Simulation summary

(101)-oriented alpha-cristobalite SiO2 with 4.9 Q3 Si-OH surface sites per nm², band of the symmetric C-H stretch of CH3 bonded to Si (3 modes per cell) at the reacting site before the step O-SiMe3* + AlMe3 → O-AlMe2* + SiMe4 (earlier: SiMe3(NMe2) binds at O-H and loses NMe2 as HNMe2), 1.6 nm² supercell / r²SCAN+rVV10 (remark: not checked against measurements) / infrared intensity (per cell, field normal to the surface) 2.1 km/mol
HfO2, recoiling O atom, baddeleyite-type monoclinic phase with a < b < c and β = 99°, site with 4 Hf neighbours, 192-atom cell, T = 0 K / r²SCAN molecular dynamics (remark: this method missed its lab check in oxides) / mean threshold displacement energy (for any lasting damage, over 6 random directions) 29.6 eV / mean threshold displacement energy (for a Frenkel pair, not necessarily of the struck atom, over 6 random directions) 29.6 eV
CO-precovered Mo(110) (7.1 CO per nm²) with adsorbed CH2OH, 1.12 nm² surface supercell / rev-vdW-DF2 / net Bader charge on the adsorbate -0.38 e / work function change on adsorption -0.61 eV / highest harmonic wavenumber of the adsorbate 3498 cm-1
the reaction Ni(Me-amd)2(g) + 7 CH3CH2OH(g) → Ni(s) + 7 CH2CHOH(g) + 2 N2(g) + 8 CH4(g), Me-amd: N,N'-dimethylacetamidinate / rev-vdW-DF2 (remark: this method missed its lab check, putting depositions too far uphill) / electronic reaction energy 1.92 eV / reaction free energy with each gas at 1 bar (200 °C) -5.05 eV / reaction free energy with each gas at 1 bar (300 °C) -6.30 eV / reaction free energy with each gas at 1 bar (400 °C) -7.54 eV
hydroxylated m-ZrO2(-111) with 4.5 bridging OH per nm², reaction O-H* + AlCl3 → O-AlCl2* + HCl (first ligand exchange), 1.33 nm² surface cell / HSE06-D3(BJ)//r²SCAN+rVV10 (remark: not checked against measurements; includes a rearrangement of the surface) / adsorption energy before reaction (negative if bound) -4.04 eV
amorphous HfSiO4, reaction Hf-O + CH3OH → Hf-OCH3 + H-O of one molecule with one Hf-O bond, at one 2 Å bond picked for a low transition state, with the attacked Hf bonded to 6 O, and the leaving O to 1 Si and 1 Hf at an angle of 164° to the bond, in the product / r²SCAN+rVV10 (remark: a learned potential made the glass; other bonds change too) / distance from the attacked Hf to the leaving O 2.51 Å / distance from the attacked Hf to the molecule's O 2.10 Å / distance from the molecule's O to the transferred H 2.58 Å / distance from the leaving O to the transferred H 0.98 Å
CoAl (space group Pm-3m), Br migration by the interstitial mechanism, under 1 bar each of HBr and H2, as if the solution stayed dilute and no compound formed / r²SCAN+rVV10 + harmonic transition-state theory on rescaled r²SCAN geometries and vibrations (remark: not checked against measurements; run without spin, though r2SCAN would give the crystal moments; the small cell strains the interstitial, raising its energy; the small cell strains the saddle, raising its energy) / log10 of the permeability in atoms/(m s) (100 °C) -138.0 / log10 of the permeability in atoms/(m s) (400 °C) -69.0 / log10 of the permeability in atoms/(m s) (800 °C) -36.9
3C-SiC (space group F-43m), Ni on Si's site, charge +2 / r²SCAN + T-matrix (remark: not checked against measurements; the defect's scattering is probably a little low; a charged defect's resonance can depend on the cell's size) / lowest resonant phonon-scattering frequency (sharp or broad, from the scattering phase shifts) 6.4 THz
indium zinc oxide (amorphous, 1 In per 1 Zn), In atom (neighbours O at 2.12, 2.13, 2.18, 2.25, 2.35 and 2.46 Å; nearest metal Zn at 3.00 Å; 5.98 Å from the defect) at an O vacancy holding one H (charge 0; as H on metal; the missing O was bonded to 2 In and 1 Zn; nearest metals Zn at 1.9 Å, In at 2.1 Å, In at 2.9 Å, In at 3.2 Å and In at 3.4 Å) / r²SCAN (remark: a learned potential made the glass; it may ionize in a larger cell; this form is never the stable one in HSE06) / net s spin on the atom (in its PAW sphere) 0.003 electrons / net p spin on the atom (in its PAW sphere) 0.000 electrons / net d spin on the atom (in its PAW sphere) 0.000 electrons
fluorinated α-Al2O3(0001) with 15.3 bridging F per nm², recoil ejection of AlF3 from the surface, outward-normal kick to the whole AlF3 group incl. shared ligands, 3 Al-O and 3 F-Al bonds to the surface, Al 0.84 Å below the highest atom, 1.37 nm² cell, 0 K, one trajectory, 6.572 eV recoil / r²SCAN molecular dynamics (remark: may be off, as the trajectory didn't conserve energy well) / gain in potential energy (at 15.09 fs) 2.38 eV / gain in potential energy (at 37.54 fs) 4.36 eV / gain in potential energy (at 79.54 fs) 5.49 eV / gain in potential energy (at 145.54 fs) 5.53 eV / gain in potential energy (at 223.53 fs) 5.79 eV
otherwise uncovered (10-10) surface of GaN, reaction SiH3* → SiH2* + H* (decomposition of an adsorbed fragment; the group's H moves to a surface Ga atom that is three or more bonds from its site, and its Si atom bonds to a surface N atom that is two bonds from its site) at two bonded surface atoms (Ga-H and N-SiH3), surface cell area 1.32 nm² / ωB97M-V//r²SCAN+rVV10 (remark: not checked against measurements) / reaction energy 0.57 eV / reaction energy (to the product, at the best site found) -0.49 eV
wurtzite AlN, Ti–S complex (Ti(Al)–S(N)), charge +1, spin 1/2, about Cs symmetry, nucleus: Al with 4 N at 1.86 to 1.91 Å, 3.26 Å from the atom with the most spin, mean of 2 alike / DD-PBE0 on HSE06 geometries / quadrupole coupling eQVzz/h of ²⁷Al 2.66 MHz / net spin on the atom (in its Voronoi cell) 0.003 electrons